the aqueous cleavage of the In-O bond of In(OH)F(H2O)-OIn(OH)2(H2O) (a cluster model of In2O3) by HF2⁻ (3 further explicit waters, etchant at 1 mol/L, a path on which the metal first binds the new group) was studied in ωB97M-V/C-PCM//B3LYP-D4 (remark: this method missed its lab check; includes the metal's uptake of water; the metal may hold too few waters; forms with a further bridge, which can be much lower, were left out), where its Gibbs free energy of association of the separated reactants into the reactant complex at 25 °C equals -105.0 kJ/mol, its free energy ΔG at 25 °C of the first activated complex, in which In-F forms as In-O breaks, taking the separated reactants as zero equals -70.6 kJ/mol, its relative Gibbs energy ΔG of the intermediate (bond uncleaved, incoming non-water group bound to the metal, 25 °C, separated reactants as zero) equals -122.9 kJ/mol and its free energy of the product complex with respect to the isolated reactants at 25 °C equals -61.3 kJ/mol.
Within PBE0-D3(BJ)//ωB97X-D3(BJ), the reactant-side complex (gas-phase protolysis, NbI₅ + N₂H₄ → Nb(NH₂NH)I₄ + HI) (S = 0) (remark: not checked against measurements) is found to have a H − H(separated reactants) at 298 K of -110.1 kJ/mol.
Within HSE06 on r2SCAN geometries, an O atom (bonded to 2 In, 1 Ga and 1 Zn; 2.70 Å from the defect) at interstitial H (charge -1; as H on metal; nearest metals Ga at 1.7 Å, Zn at 1.8 Å, Ga at 2.5 Å, In at 2.9 Å and In at 3.2 Å) in amorphous InGaZnO4 (cooled at 3 K/ps) (remark: such values missed their lab check; a learned potential made the glass; usually not the lowest form at this charge) is found to have a C_Q (e²qQ/h) of ¹⁷O of 1.99 MHz.
Fe on Si's site in α-quartz SiO2 (P3221) (charge -1, spin 5/2, about C2 symmetry, nucleus: Si with 4 O at 1.58 to 1.63 Å, 3.15 Å from the atom with the most spin, mean of 2 alike) was studied in r2SCAN on HSE06 geometries, where its Voronoi spin population of the atom equals 0.016 electrons.